Computed values

| crystal | method | d(Ta–Cl) in the adsorbate [angstrom] |
|---|---|---|
| Ta(C$_2$H$_5$)(CH$_3$)$_3$Cl adsorbed on the (110) facet of Al$_3$Ta with Al as the terminating layer | rev-vdW-DF2 | 2.60 |